Formula  Symmetry  System  Method  Remark  Result
orthorhombic ZrHfO4  Pmmn  -  DFT (PBEsol)  -  longest Zr bond length in the first coordination shell 2.073 Å
monoclinic TaY2PO8  Cm  -  MACE-MPA-0 (machine-learned potential)  without LO-TO splitting  ω_max(Γ) 890 cm^-1
hexagonal K3Cl2I  P-6m2  at 6 GPa  DFT-LDA  -  lattice constant a 4.003 Å; unit-cell parameter c 11.40 Å; density 3.307 g/cc; average nearest-neighbor distance ⟨d_NN⟩ 2.945 Å; minimum first-shell distance around I 3.175 Å; longest I bond length in the first coordination shell 3.175 Å
rhombohedral HgSnSe2  R-3m  -  DFT (PBE)  -  average DOS within approximately ±0.2 eV of the Fermi level 0.418 states/eV per atom; average electron speed at the Fermi level 6.531 10⁵ m/s